DFT results

crystal & space group & functional & result \\
\hline
C2H12N6O8S2Zn & I-42d, no. 122 & r²SCAN+rVV10 & electric field gradient Vzz at S -2.42 ×10²¹ V/m²; EFG asymmetry parameter η at the S site 0.42; unsigned quadrupole coupling constant (QCC) of S 4.07 MHz; highest ν_NQR(S) 2.09 MHz \\
C4H14Ga2N2Se5 & C2/c & r²SCAN+rVV10 & electron band mass 0.69 m₀ \\